Simulation summary

the Σ11 (113)[1-10] symmetric tilt grain boundary in diamond-cubic Si by GGA-PBEsol (remark: from thin grains and few k-points, so it can be tenths of an eV off) -> highest occupied state energy referenced to the bulk valence-band maximum -0.08 eV, E_LUL − E_CBM,bulk 0.13 eV
(101)/[010] symmetric tilt GB of rutile TiO2 by GGA-PBEsol (remark: from thin grains and few k-points, so it can be tenths of an eV off; may depend on the cell's size; a lower structure may exist) -> highest occupied state energy referenced to the bulk valence-band maximum -0.06 eV, E_LUL − E_CBM,bulk 0.07 eV
Σ17 (223)[1-10] symmetric tilt boundary of a diamond-cubic carbon bicrystal by r2SCAN meta-GGA (remark: from thin grains and few k-points, so it can be tenths of an eV off; a lower structure may exist) -> highest occupied state energy referenced to the bulk valence-band maximum -0.27 eV, E_LUL − E_CBM,bulk -0.22 eV
(111)-oriented twin boundary within monoclinic HfO2 by r2SCAN meta-GGA (remark: from thin grains and few k-points, so it can be tenths of an eV off; the two grains' band edges are offset, which narrows the gap) -> highest occupied state energy referenced to the bulk valence-band maximum 0.24 eV, E_LUL − E_CBM,bulk 0.15 eV
the Σ5 (001) twist grain boundary in rock-salt MgO by r2SCAN meta-GGA (remark: from thin grains and few k-points, so it can be tenths of an eV off) -> highest occupied state energy referenced to the bulk valence-band maximum 0.14 eV, E_LUL − E_CBM,bulk -0.99 eV